DFT results

- PdBe2 [P63/mmc, #194]: DFT (r2SCAN) crystallographic density Dx 6.91 g/cm3, energy relative to competing phases 34 meV/atom, energy of cohesion 4.31 eV atom⁻¹, DOS at the Fermi level 0.27 per eV per atom
- Ca4Zr3Nb2F30 [C2/m, #12]: PBE0 E_form -3.8 eV atom⁻¹
- CsTlSiO4 [Cc, #9]: DFT (PBE) crystallographic density Dx 5.28 g/cm3, energy relative to competing phases 45 meV/atom, energy of cohesion 4.62 eV atom⁻¹
- TlLuMg3S5 [Pmm2, #25]: r²SCAN+rVV10 E_form -1.7 eV atom⁻¹
- Sr3Tm4O9 [R3]: hybrid DFT (HSE06) (remark: 4f levels left out) theoretical smallest valence-to-conduction band separation at the same k-point 5.21 eV
- MnBe3 [Cmmm], no spin: DFT (PBE) crystallographic density Dx 3.82 g/cm3, energy of cohesion 3.71 eV atom⁻¹, DOS at the Fermi level 0.54 per eV per atom
- Mn2Co4GaSb [P4/mmm, #123]: DFT (r2SCAN) crystallographic density Dx 9.05 g/cm3, energy relative to competing phases -11 meV/atom, energy of cohesion 4.05 eV atom⁻¹, DOS at the Fermi level 0.34 per eV per atom
- KNaThF6 [P-3, #147]: r²SCAN+rVV10 shear modulus 22 GPa, tensile modulus 56 GPa
- LuNiPb [P-62m, #189]: DFT (PBEsol) E_form -0.4 eV atom⁻¹
- sodium bismuth sulfide [R-3m, #166], no spin: DFT (PBE) V/N 24 Å3/atom
- RbHgClF2 [C2/m, #12]: hybrid DFT (HSE06) theoretical smallest valence-to-conduction band separation at the same k-point 4.03 eV
- Cu2(OH)Cl3 [P-1, #2]: r²SCAN+rVV10 E_form -0.9 eV atom⁻¹
- Mn2CoAs [I41/amd, #141]: DFT (r2SCAN) crystallographic density Dx 7.15 g/cm3, energy of cohesion 3.79 eV atom⁻¹, DOS at the Fermi level 0.28 per eV per atom
- Li2BeS2 [Pna21, #33]: DFT (PBE) theoretical bandgap energy 3.9 eV
- ThAsS [P4/nmm, #129]: DFT (r2SCAN) V/N 23 Å3/atom
- YRhAs [P-62m, #189]: DFT (r2SCAN) crystallographic density Dx 8.05 g/cm3, energy relative to competing phases 47 meV/atom, energy of cohesion 5.37 eV atom⁻¹, DOS at the Fermi level 0.65 per eV per atom